- uncovered (111) face of iridium, surface Ir atom (bonded to 9 Ir, and to Ni of the adsorbate; level with the adsorbate-free surface's top heavy atom) beside the adsorbed product of the step Ni(CO)4 → Ni(CO)3* + CO*, coverage 0.98 per nm²: r²SCAN+rVV10 (remark: the product may have lower forms) minimum bond distance r_min(Ir–Ir) 2.66 Å, maximum Ir–Ir bond length 2.79 Å, Ir(surface)-Ni(adsorbate) bond distance 2.48 Å